Formula; Case; Functional; Remark; Initial-state O 1s core-level binding energy shift relative to the O average in the defect-free film [eV]; O 1s BE shift (initial state only, same atom, defective minus pristine) [eV]
amorphous InGaZnO4 (a-InGaZnO4); "O atom (bonded to 1 In, 1 Ga and 1 Zn; 3.41 Å from the defect) at interstitial H (charge -1; as a hydroxyl; nearest metals Zn at 2.3 Å, Zn at 2.5 Å, Zn at 2.6 Å, In at 2.7 Å and Ga at 3.3 Å)"; r2SCAN; "not checked against measurements; a learned potential made the glass; it may ionize in a larger cell; metals trap two of the electrons, and in HSE06 such forms are almost never as stable as charge +1; without the cell's charged background, about 0.2 eV higher per unit of positive charge; with the core hole its sign may differ"; -0.54; 0.12